DFT results

Q: What does r²SCAN+rVV10 give for Sb-121 Mossbauer data on La8SbP3Te4 (R-3m, #166)?
A: The Sb Mössbauer isomer shift with respect to InSb is 1.13 mm/s, the Sb Mössbauer quadrupole coupling constant e²qQ is -0.80 mm/s, the electric field gradient Vzz at Sb is 1.83 ×10²¹ V/m² and the electric field gradient asymmetry η at the antimony nucleus is 0.00.

Q: What does r²SCAN+rVV10 give for Sb-121 Mossbauer data on Rb4RhSbBr12 (P4/mmm, #123)?
A: The Sb Mössbauer isomer shift with respect to InSb is 0.96 mm/s and the Sb Mössbauer quadrupole coupling constant e²qQ is -0.03 mm/s.